Calculations on BaSrHfTiO6 [Pmmm] with DFT (PBEsol) yield an elastic Debye temperature θ$_D$ of 546.3 K.
Calculations on Ag$_2$In$_5$ [C2/m] with DFT (PBEsol) yield an elastic Debye temperature θ$_D$ of 93.22 K.
Calculations on ordered LaTa$_{0.5}$Nb$_{0.5}$O$_4$ [P2] with MACE-MPA-0 (machine-learned potential) yield an elastic Debye temperature θ$_D$ of 395.2 K.
With DFT (r2SCAN), we obtain for Ca2SeS [P4/mmm] an elastic Debye temperature θ$_D$ of 387.7 K.
With PET-OMAD-S (machine-learned potential), we obtain for Mo$_2$N$_5$Ti$_2$Zr [C2/m] an elastic Debye temperature θ$_D$ of 509.5 K.
With PET-OMat-S (machine-learned potential), we obtain for Si3Ge2Sn [Cm] an elastic Debye temperature θ$_D$ of 370.0 K.
With GFN1-xTB (tight binding), we obtain for B2AsN [P-4m2] an elastic Debye temperature θ$_D$ of 916.0 K.
With PET-OMAD-S (machine-learned potential), we obtain for Cu$_3$SrZn$_2$ [P6/mmm] an elastic Debye temperature θ$_D$ of 289.4 K.
With DFT (PBEsol), we obtain for InN$_3$ScY [Imm2] an elastic Debye temperature θ$_D$ of 579.0 K.
Calculations on ordered Sc$_2$Mg$_{0.5}$Zn$_{0.5}$O$_4$ [F$\bar{4}$3m] with rigid-ion Morse (force field) yield an elastic Debye temperature θ$_D$ of 625.0 K.
With DFT (PBEsol), we obtain for C$_2$La [Fmmm] an elastic Debye temperature θ$_D$ of 337.7 K.
With DFT (PBEsol), we obtain for KO$_3$RbSn$_2$ [R$\bar{3}$m] an elastic Debye temperature θ$_D$ of 250.1 K.